Computed values

CaAsP2 in P-1
functional: HSE06 hybrid DFT
calculated E_gap: 0.4 eV

Fe3CrV4O16 in C2
functional: r2SCAN+U
formation energy per atom: -2.1 eV/atom